| formula | space group | method | effective mass of electrons [m_e] |
|---|---|---|---|
| monoclinic Fe₂MgBr₈ | C2/m, #12 | r2SCAN+U+rVV10 | 14.00 |